rhombohedral Sc6WO12 (R-3, No. 148) | MS1 | formation energy per atom: -3.42 eV atom⁻¹ [experiment: formation enthalpy -6577.2 kJ/mol, or -3.5878 eV/atom]
orthorhombic Ca3Te2Se (Immm, No. 71) | SevenNet-l3i5 (machine-learned potential) | formation energy per atom: -1.76 eV atom⁻¹